DFT results

| Compound | Case | Functional | Remark | Result |
|---|---|---|---|---|
| amorphous In-Ga oxide (In:Ga = 1:2) | Ga atom (bonded to 5 O; 3.41 Å from the defect) at an O vacancy holding two H (charge 0; as two H on metals; the missing O was bonded to 1 In and 2 Ga; nearest metals Ga at 1.9 Å, In at 2.4 Å, In at 3.1 Å, Ga at 3.3 Å and Ga at 3.4 Å) | HSE06 on r2SCAN geometries | such values missed their lab check; a learned potential made the glass; includes a lasting rearrangement of the glass | nuclear quadrupole coupling constant C_Q of ⁷¹Ga -14.9 MHz |
| amorphous Ga-Zn-O with Ga:Zn = 1:2 | Ga atom (bonded to 4 O; 3.26 Å from the defect) at interstitial H (charge -1; as a hydroxyl; nearest metals Zn at 2.3 Å, Zn at 2.4 Å, Ga at 2.6 Å, Ga at 2.6 Å and Ga at 2.9 Å) | DFT (r2SCAN) | such values missed their lab check; a learned potential made the glass; metals trap two of the electrons, and in HSE06 such forms are almost never as stable as charge +1 | nuclear quadrupole coupling constant C_Q of ⁷¹Ga 8.4 MHz; asymmetry parameter η of the electric field gradient tensor 0.82 |
| low-density a-InGaZnO₄ model with ρ = 4.75 g·cm⁻³ | Ga atom (bonded to 4 O at 1.77 to 1.91 Å), quenched, defect-free, sample ID 4 | r2SCAN with semicore states | such values missed their lab check; a learned potential made the glass | nuclear quadrupole coupling constant C_Q of ⁷¹Ga -27.9 MHz |
| amorphous Ga2O3 | Ga atom (bonded to 5 O at 1.90 to 1.98 Å), defect-free, quenched sample 4 | LAK on r2SCAN geometries | such values missed their lab check; a learned potential made the glass | nuclear quadrupole coupling constant C_Q of ⁷¹Ga 31.1 MHz |
| amorphous In-Ga-O with In:Ga = 1:5 | Ga atom (bonded to 6 O; 3.52 Å from the defect) at interstitial H (charge -1; as H on metal; nearest metals Ga at 1.6 Å, In at 2.5 Å, Ga at 3.0 Å, Ga at 3.2 Å and Ga at 3.5 Å) | HSE06 on r2SCAN geometries | such values missed their lab check; a learned potential made the glass; usually not the lowest form at this charge | nuclear quadrupole coupling constant C_Q of ⁷¹Ga -13.1 MHz |
| amorphous Ga-Zn oxide (Ga:Zn = 5:1) | Ga atom (bonded to 5 O at 1.86 to 2.10 Å), defect-free, quenched sample 2 | HSE06 on r2SCAN geometries | such values missed their lab check; a learned potential made the glass | nuclear quadrupole coupling constant C_Q of ⁷¹Ga -16.6 MHz |
| amorphous In-Ga-Zn oxide (In:Ga:Zn = 5:1:3) | Ga atom (bonded to 5 O; to 4 O without the defect; 3.36 Å from the defect) at an O vacancy holding one H (charge -1; as H on metal; the missing O was bonded to 2 In, 1 Ga and 1 Zn; nearest metals In at 1.8 Å, In at 1.9 Å, In at 2.7 Å, In at 3.3 Å and Ga at 3.6 Å) | LAK on r2SCAN geometries | such values missed their lab check; a learned potential made the glass; it may ionize in a larger cell; metals trap two of the electrons, and in HSE06 such forms are almost never as stable as charge +1 | nuclear quadrupole coupling constant C_Q of ⁷¹Ga 11.1 MHz |
| amorphous In-Ga-Zn oxide (In:Ga:Zn = 2:1:1) | Ga atom (bonded to 4 O; 3.45 Å from the defect) at an O vacancy holding one H (charge -1; as H on metal; the missing O was bonded to 2 In and 1 Ga; nearest metals Ga at 1.5 Å, In at 1.7 Å, In at 2.3 Å, Ga at 3.8 Å and In at 3.9 Å) | DFT (r2SCAN) | such values missed their lab check; a learned potential made the glass; metals trap two of the electrons, and in HSE06 such forms are almost never as stable as charge +1 | nuclear quadrupole coupling constant C_Q of ⁷¹Ga 19.9 MHz; asymmetry parameter η of the electric field gradient tensor 0.88 |
| amorphous In-Ga-Zn oxide (In:Ga:Zn = 3:1:2) | Ga atom (bonded to 4 O; 3.84 Å from the defect) at interstitial H (charge +1; as a hydroxyl; nearest metals Zn at 2.5 Å, In at 2.5 Å, Zn at 2.7 Å, In at 2.8 Å and Ga at 3.5 Å) | DFT (r2SCAN) | such values missed their lab check; a learned potential made the glass; includes a lasting rearrangement of the glass | nuclear quadrupole coupling constant C_Q of ⁷¹Ga -18.5 MHz; asymmetry parameter η of the electric field gradient tensor 0.63 |
| amorphous In-Ga-Zn oxide (In:Ga:Zn = 1:3:2) | Ga atom (bonded to 4 O at 1.82 to 1.88 Å), defect-free, quenched sample 3 | LAK on r2SCAN geometries | such values missed their lab check; a learned potential made the glass | nuclear quadrupole coupling constant C_Q of ⁷¹Ga 23.3 MHz |
| amorphous In-Ga-Zn-O (In:Ga:Zn = 4:2:3) | Ga atom (bonded to 4 O; 3.01 Å from the defect) at interstitial H (charge +1; as a hydroxyl; nearest metals Zn at 2.3 Å, Zn at 2.4 Å, Zn at 2.4 Å, In at 2.5 Å and Ga at 3.0 Å) | LAK on r2SCAN geometries | such values missed their lab check; a learned potential made the glass | nuclear quadrupole coupling constant C_Q of ⁷¹Ga 18.0 MHz |
| amorphous Ga-Zn-O with Ga:Zn = 1:1 | Ga atom (bonded to 5 O at 1.88 to 2.02 Å), quenched, defect-free, sample ID 2 | r2SCAN with semicore states | such values missed their lab check; a learned potential made the glass; the sign means little, as η is near 1 | nuclear quadrupole coupling constant C_Q of ⁷¹Ga 14.1 MHz |
| amorphous In-Ga-Zn-O (In:Ga:Zn = 2:3:1) | Ga atom (bonded to 5 O; 3.21 Å from the defect) at an O vacancy holding one H (charge -1; as H on metal; the missing O was bonded to 1 In and 2 Ga; nearest metals Ga at 2.0 Å, In at 2.1 Å, Ga at 2.2 Å, Ga at 2.6 Å and Ga at 3.4 Å) | LAK on r2SCAN geometries | such values missed their lab check; a learned potential made the glass; it may ionize in a larger cell; metals trap two of the electrons, and in HSE06 such forms are almost never as stable as charge +1 | nuclear quadrupole coupling constant C_Q of ⁷¹Ga -18.6 MHz |
| amorphous In-Ga-O with In:Ga = 1:1 | Ga atom (neighbours O at 1.84, 1.84 and 1.87 Å; H at 1.55 Å; nearest metal Ga at 3.11 Å; 1.55 Å from the defect) at interstitial H (charge -1; as H on metal; nearest metals Ga at 1.5 Å, In at 1.9 Å, In at 3.1 Å, Ga at 3.2 Å and Ga at 3.2 Å) | HSE06 on r2SCAN geometries | such values missed their lab check; a learned potential made the glass; usually not the lowest form at this charge | nuclear quadrupole coupling constant C_Q of ⁷¹Ga -12.8 MHz; asymmetry parameter η of the electric field gradient tensor 0.88 |
| amorphous In-Ga-Zn-O (In:Ga:Zn = 1:4:1) | Ga atom (bonded to 4 O; 3.74 Å from the defect) at interstitial H (charge -1; as a hydroxyl; nearest metals Ga at 2.6 Å, In at 2.7 Å, In at 2.8 Å, In at 2.9 Å and Zn at 2.9 Å) | DFT (r2SCAN) | such values missed their lab check; a learned potential made the glass; metals trap two of the electrons, and in HSE06 such forms are almost never as stable as charge +1; includes a lasting rearrangement of the glass; the sign means little, as η is near 1 | nuclear quadrupole coupling constant C_Q of ⁷¹Ga -14.7 MHz; asymmetry parameter η of the electric field gradient tensor 0.96 |
| amorphous In-Ga-Zn oxide (In:Ga:Zn = 4:1:1) | Ga atom (bonded to 4 O at 1.85 to 1.91 Å), defect-free, quenched sample 2 | HSE06 on r2SCAN geometries | such values missed their lab check; a learned potential made the glass | nuclear quadrupole coupling constant C_Q of ⁷¹Ga 32.7 MHz |
| amorphous In-Ga-Zn oxide (In:Ga:Zn = 2:2:1) | Ga atom (bonded to 5 O; 3.71 Å from the defect) at interstitial H (charge +1; as a hydroxyl; nearest metals Ga at 2.3 Å, Ga at 2.5 Å, Ga at 2.6 Å, In at 2.7 Å and In at 3.5 Å) | LAK on r2SCAN geometries | such values missed their lab check; a learned potential made the glass; includes a lasting rearrangement of the glass; the sign means little, as η is near 1 | nuclear quadrupole coupling constant C_Q of ⁷¹Ga -8.4 MHz |
| amorphous In-Ga-Zn-O (In:Ga:Zn = 1:1:4) | Ga atom (bonded to 4 O at 1.82 to 1.87 Å) (the highest in coupling of 3 such), quenched, defect-free, sample ID 2 | DFT (r2SCAN) | such values missed their lab check; a learned potential made the glass | nuclear quadrupole coupling constant C_Q of ⁷¹Ga 16.7 MHz; asymmetry parameter η of the electric field gradient tensor 0.60 |
| amorphous In-Ga-Zn oxide (In:Ga:Zn = 2:1:2) | Ga atom (bonded to 5 O; 2.96 Å from the defect) at an O vacancy holding one H (charge -1; as H on metal; the missing O was bonded to 2 In and 2 Zn; nearest metals Zn at 2.0 Å, In at 2.1 Å, In at 2.3 Å, Zn at 2.4 Å and Ga at 2.7 Å) | HSE06 on r2SCAN geometries | such values missed their lab check; a learned potential made the glass; it may ionize in a larger cell; metals trap two of the electrons, and in HSE06 such forms are almost never as stable as charge +1 | nuclear quadrupole coupling constant C_Q of ⁷¹Ga 12.2 MHz |
| amorphous In-Ga-Zn-O (In:Ga:Zn = 3:2:1) | Ga atom (bonded to 4 O; 3.95 Å from the defect) at an O vacancy (charge 0; the missing O was bonded to 3 In and 1 Ga; nearest metals In at 1.4 Å, Ga at 2.1 Å, In at 2.3 Å, In at 2.6 Å and Zn at 3.3 Å) | LAK on r2SCAN geometries | such values missed their lab check; a learned potential made the glass; it may ionize in a larger cell | nuclear quadrupole coupling constant C_Q of ⁷¹Ga 25.2 MHz |
| amorphous In-Ga-Zn-O (In:Ga:Zn = 5:1:6) | Ga atom (bonded to 4 O; 3.95 Å from the defect) at an O vacancy (charge +2; the missing O was bonded to 2 In and 2 Zn; nearest metals In at 2.2 Å, Zn at 2.2 Å, Zn at 2.2 Å, In at 2.3 Å and Zn at 3.6 Å) | LAK on r2SCAN geometries | such values missed their lab check; a learned potential made the glass; includes a lasting rearrangement of the glass | nuclear quadrupole coupling constant C_Q of ⁷¹Ga 19.4 MHz |
| amorphous In-Ga-Zn-O (In:Ga:Zn = 1:3:6) | Ga atom (bonded to 4 O; 3.25 Å from the defect) at an O vacancy holding one H (charge -1; as H on metal; the missing O was bonded to 1 In, 1 Ga and 1 Zn; nearest metals Ga at 2.1 Å, Zn at 2.3 Å, Zn at 3.1 Å, In at 3.4 Å and Zn at 3.5 Å) | DFT (r2SCAN) | such values missed their lab check; a learned potential made the glass; it may ionize in a larger cell; metals trap two of the electrons, and in HSE06 such forms are almost never as stable as charge +1 | nuclear quadrupole coupling constant C_Q of ⁷¹Ga -11.4 MHz; asymmetry parameter η of the electric field gradient tensor 0.80 |